{"formula": "VZnBi", "sg": "I4/mmm", "xc": "DFT (LDA)", "theoretical Eg [eV]": 0.0}
{"formula": "CoTeMoO₆", "sg": "P2₁2₁2", "xc": "rVV10", "remark": "not the ground state", "theoretical Eg [eV]": 0.7}